Q: What does r²SCAN give for Ac$_2$InNiPd (space group Pmc2$_1$, No. 26)?
A: The net moment is 0.00 μB per atom.

Task: estimate the r²SCAN result for BaCuTeF (space group P21/m).
Answer: net moment 0.00 μB per atom

Task: estimate the r2SCAN+rVV10 result for AgIn$_{10}$Se$_{16}$ (space group P-4m2, No. 115) (NM calculation).
Answer: energy of formation -0.61 eV per atom

Task: estimate the r²SCAN result for AsNiZr (space group Pnma, No. 62).
Answer: net moment 0.00 μB per atom

Q: What does r²SCAN give for AgAl$_2$LiO$_{12}$Si$_3$Ti (space group P2$_1$, No. 4)?
A: The net moment is 0.00 μB per atom.

Task: estimate the a learned potential, on a structure that the potential relaxed and DFT didn't result for CCd$_2$V$_2$ (space group P-3m1, No. 164).
Answer: volume by a learned potential, on a structure that it relaxed and DFT didn't 14.43 Å³ per atom, formation energy by a learned potential, on a structure that it relaxed and DFT didn't -0.289 eV per atom and energy above rivals by a learned potential, on a structure that it relaxed and DFT didn't 9 meV per atom

Task: estimate the r²SCAN result for CrMgS$_4$Sc (space group Imma, No. 74).
Answer: density 2.93 g/cm³, energy above competing phases 27 meV/atom and cohesive energy 4.63 eV/atom

Q: What does r²SCAN give for ordered ThTe$_{1.5}$Se$_{1.5}$ (space group Pm, No. 6)?
A: The density is 6.78 g/cm³, the energy above competing phases is 19 meV/atom and the cohesive energy is 4.70 eV/atom.